the aqueous reaction HF + H14Si9 (SMILES [SiH2]1[SiH]2[SiH2][SiH]3[SiH2][SiH]1[SiH2][SiH]3[SiH2]2) → H13FSi9 (SMILES F[Si]12[SiH2][SiH]3[SiH2][SiH]([SiH2][SiH]1[SiH2]3)[SiH2]2) + H2 (undissociated molecules at 1 mol/L in pure water, no explicit solvent) was studied in LC-ωPBE-D3(BJ)/SMD//B3LYP-D4 (remark: checked against only a few measurements; the continuum hydrates HF too weakly), where its Gibbs free energy change for the reaction at 25 °C equals -62.0 kJ mol⁻¹.

the reaction of H₂O₂ with SiF₂(OH)(OSiH₃) in water to give SiF₂(OH)(OOH) and SiH₃(OH) (undissociated molecules at 1 mol/L in pure water, no explicit solvent) was studied in LC-ωPBE-D3(BJ)/SMD//B3LYP-D4 (remark: checked against only a few measurements), where its Gibbs free energy change for the reaction at 25 °C equals 41.5 kJ mol⁻¹.